Simulation summary

At the vdW-DF level, orthorhombic Co-Pt compound CoPt3(110) (space group Pmmm, No. 47) (8.8-Å-thick slab) shows a density of states within about 0.2 eV of the Fermi level of 1.281 states/eV per atom, a spin polarisation near the Fermi level of -32.82 % and a largest spin moment on one atom of 2.020 μB.